COOH adsorbed on Ru(10-15) precovered with 1.8 acac per nm², 1.69 nm² cell, acac: acetylacetonate by optB88-vdW//rev-vdW-DF2 (remark: the same calculation in rev-vdW-DF2 missed its lab check on clean surfaces; the clean surface's cell may differ in width) → change in adsorption energy from the clean surface (positive if weaker) -0.33 eV